DFT results

planar-constrained hexagonal h-ZnO with 8.33% of the cations replaced by Cd (Zn44Cd4O48 SQS supercell, one configuration, coherent with wurtzite (0001) at -1% biaxial strain) was studied in PBEsol (remark: not checked against measurements), where its energy relative to the wz film equals 287.2 meV per formula unit.
Within r²SCAN, an O atom (bonded to 2 In and 2 Zn; 2.81 Å from the defect) at an O vacancy (charge +2; the missing O was bonded to 3 Zn; nearest metals Zn at 2.1 Å, Zn at 2.2 Å, Zn at 2.8 Å, Zn at 2.8 Å and Zn at 3.2 Å) in In-Zn-O in the amorphous phase (In:Zn at. ratio 1:2) (remark: such values missed their lab check; a learned potential made the glass) is found to have a ¹⁷O QCC (C_Q) of 5.07 MHz and an electric field gradient asymmetry parameter of 0.77.
A surface In atom (bonded to 3 P, and to N of the adsorbate; 0.4 Å below the adsorbate-free surface's top heavy atom) beside the adsorbed product of the step Ti(NMe2)4 → Ti(NMe2)3* + NMe2* on bare InP(110) (coverage 0.68 per nm²) was studied in PBEsol ΔSCF on r2SCAN+rVV10 geometries (remark: its lab check passed, but had no case like this; its calibration, in a metal, may not carry over; the product may have lower forms), where its binding energy Eb of the indium 3d5/2 level with respect to the vacuum level of the surface without adsorbates (calibrated to one measured line) equals 449.08 eV.
the NiCl/NiAl(110) adsorption system (Al/Ni-terminated, 7.5 CH3/nm² preadsorbed) (surface cell area 0.94 nm²) was studied in rev-vdW-DF2 (remark: the layer rearranges into a lower form than its reference; an adsorbed state may be short-lived), where its nearest-neighbour Ni_ads–Al_surf distance equals 2.40 Å, its nearest-neighbour distance from adsorbate Ni to surface Ni equals 2.43 Å, its nearest-neighbour Cl_ads–Ni_surf distance equals 2.46 Å and its Ni-Cl bond length of the adsorbed species equals 2.14 Å.
Within r2SCAN on r2SCAN+rVV10 geometries, a C atom (in C12H31GaN3; bonded to 2 H, N and C; C-N 1.47 Å, C-C 1.52 Å; one of 4 alike) of reacted Ga(NEt2)3 (turned into C12H31GaN3 (with H from the slab, on O)) on low-cristobalite SiO2 (101) facet terminated by single silanols at 4.9/nm² (adsorption density 0.61 nm⁻²) (remark: other products may be lower) is found to have a ground-state QTAIM charge of C of 0.35 e, a Q_Bader of C (final state, incl. core-hole charge) of -0.77 e, a change in adsorbate Bader electron population from the ground state to the core-hole state (overestimates electron transfer) of 0.09 and a highest minus lowest initial-state C 1s core-level shift (CLS) among like atoms of 0.39 eV.
a Mo vacancy near the interface of amorphous SiO2 on monolayer MoS2 (3.1 Å into the monolayer MoS2 from interface 2, at a site bonded to 6 S, Fermi level at the VBM of monolayer MoS2, against bcc Mo) was studied in HISS (remark: one site in one model; includes a wider rearrangement of the stack; the carrier is trapped on other atoms nearby; not converged with the cell's size; a hybrid's energy for a metal is a doubtful reference; not checked against measurements), where its formation energy, charge state 0 equals 7.84 eV.
Within r²SCAN, a Zn atom (bonded to 6 O; 2.90 Å from the defect) at interstitial H (charge +1; as a hydroxyl; nearest metals Zn at 2.5 Å, Zn at 2.5 Å, Zn at 2.5 Å, In at 2.7 Å and In at 2.8 Å) in In-Zn-O in the amorphous phase (In:Zn at. ratio 1:1) (remark: not checked against measurements; a learned potential made the glass; includes a lasting rearrangement of the glass; without the cell's charged background, about 0.2 eV higher per unit of positive charge; with the core hole its sign may differ) is found to have a Zn 1s binding energy shift without final-state effects, relative to the Zn average in the defect-free film of -0.23 eV and an initial-state ΔBE(Zn 1s) vs. the same atom without the defect of 0.26 eV.
The reaction Al* + THF(g) → Al(THF)* at the added Al atom (originally bonded to 5 F) on α-AlF3(01-12) with one added AlF3 unit (1.92 nm² cell) was studied in rev-vdW-DF2//r2SCAN+rVV10 (remark: not checked against measurements; a state may be metastable), where its energy of reaction for ligand uptake equals -1.05 eV.